Simulation summary

single N atom inserted into amorphous Ru72B28, mean value for the set of cells by r2SCAN (remark: not checked against measurements; an unconverged hop may be higher; a learned potential made the glass) -> ZPVE correction to the permeation activation energy, N2 gas reference 0.00 eV
single O atom inserted into amorphous Ti42C17N41, mean value for the set of cells by r2SCAN (remark: not checked against measurements; an unconverged hop may be higher; a cell of the glass isn't fully settled; the settled glass's own saddles weren't calculated, which makes the barrier unsure; a learned potential made the glass) -> zero-point correction to the activation energy of permeation (from triplet O2 gas) 0.02 eV
an extra H atom in amorphous TaC, mean over cells by r2SCAN (remark: not checked against measurements; a learned potential made the glass) -> ZPVE correction to the permeation activation energy, H2 gas reference 0.03 eV
single S atom inserted into amorphous Ta36Si14N50, mean value for the set of cells by r2SCAN (remark: not checked against measurements; a cell of the glass isn't fully settled; the settled glass's own saddles weren't calculated, which makes the barrier unsure; leaves out a cell with no converged saddle; a learned potential made the glass) -> zero-point correction to the activation energy of permeation (from triplet S2 gas) 0.03 eV